Simulation summary

Crystal; Space group; Functional; E above hull [meV/atom]; Energy of cohesion [eV per atom]; Theoretical density [g/cm³]
GaYF6; No. 225; DFT-r2SCAN; 43; 5.18; 3.39
Cu2CsBr3; No. 63; r2SCAN+rVV10; 1; 3.18; 4.96